{"formula": "Pnma BiCuS2(001) on Pnma GeSe(100)", "xc": "r2SCAN+rVV10", "work of interfacial separation [J/m2]": 0.413, "shortest film–substrate distance [angstrom]": 2.45, "interfacial dipole [eV]": 0.297}
{"formula": "hexagonal Ti(101̄1) on cubic ZnRh₂O₄(111)", "xc": "r2SCAN+rVV10", "remark": "this method failed a lab check: work of separation", "work of interfacial separation [J/m2]": 5.20}
{"formula": "cubic CoSi₂(111) on rhombohedral BaTiF₆(112̄0)", "xc": "r2SCAN+rVV10", "remark": "this method failed a lab check: work of separation", "work of interfacial separation [J/m2]": 0.222}
{"formula": "R-3m PdCoO2(01-12) on P-3m1 Ti2O(01-11)", "xc": "r2SCAN+rVV10", "work of interfacial separation [J/m2]": 3.46, "shortest film–substrate distance [angstrom]": 1.89, "work function of the film minus that of the substrate [eV]": 1.56}
{"formula": "cubic CaS(100) on cubic Ge(100), coincidence cell 2", "xc": "r2SCAN+rVV10", "work of interfacial separation [J/m2]": 0.596, "shortest film–substrate distance [angstrom]": 2.46, "interfacial dipole [eV]": -1.33}
{"formula": "cubic CaF₂(110) on tetragonal AgAuF₄(110), coincidence cell 2", "xc": "r2SCAN+rVV10", "work of interfacial separation [J/m2]": 0.707, "shortest film–substrate distance [angstrom]": 2.31, "interfacial dipole [eV]": 0.0461}
{"formula": "P63/mmc Ho(10-10) on Fm-3m LiCl(100)", "xc": "r2SCAN+rVV10", "remark": "this method failed a lab check: work of separation", "work of interfacial separation [J/m2]": 0.583}
{"formula": "cubic LiBr(100) on rhombohedral La₂GeI₂(0001), coincidence cell 2", "xc": "r2SCAN+rVV10", "work of interfacial separation [J/m2]": 0.198, "shortest film–substrate distance [angstrom]": 3.49, "interfacial dipole [eV]": 0.274}
{"formula": "hexagonal Ta₄AlC₃(0001) on hexagonal BN(0001)", "xc": "r2SCAN+rVV10", "remark": "this method failed a lab check: work of separation", "work of interfacial separation [J/m2]": 0.654}
{"formula": "cubic SrTl(100) on cubic SrTiO₃(100), coincidence cell 3", "xc": "r2SCAN+rVV10", "remark": "this method failed a lab check: work of separation", "work of interfacial separation [J/m2]": 2.83}
{"formula": "hexagonal InN(101̄0) on cubic ZnGa₂O₄(111), coincidence cell 2", "xc": "r2SCAN+rVV10", "work of interfacial separation [J/m2]": 2.41, "shortest film–substrate distance [angstrom]": 1.91, "interfacial dipole [eV]": 1.32}
{"formula": "hexagonal GaN(101̄0) on rhombohedral B₆As(011̄2)", "xc": "r2SCAN+rVV10", "work of interfacial separation [J/m2]": 3.32, "shortest film–substrate distance [angstrom]": 1.54, "interfacial dipole [eV]": -0.319}